Computed values

* ErFe6Ge6 (space group P6/mmm): r2SCAN meta-GGA interband contribution to ε2 at 3 eV 16, interband contribution to ε2 at 5 eV 13
* Sc-Ni-Ag compound Sc₅Ni₄Ag (space group P4/mmm): r2SCAN meta-GGA interband contribution to ε2 at 0.5 eV 22, interband contribution to ε2 at 0.75 eV 17, interband contribution to ε2 at 1 eV 13, interband contribution to ε2 at 1.25 eV 9.4, interband contribution to ε2 at 1.5 eV 6.6, interband contribution to ε2 at 2 eV 6.7
* barium strontium palladium oxide BaSrPdO₄ (space group I4mm): r2SCAN meta-GGA interband contribution to ε2 at 0.5 eV 2.2, interband contribution to ε2 at 0.75 eV 7.1, interband contribution to ε2 at 1 eV 13, interband contribution to ε2 at 1.25 eV 4.5, interband contribution to ε2 at 1.5 eV 10, interband contribution to ε2 at 2 eV 2.4
* hafnium nickel carbide Hf₃NiC (space group Cmcm): r2SCAN meta-GGA interband contribution to ε2 at 3 eV 9.3, interband contribution to ε2 at 5 eV 8.3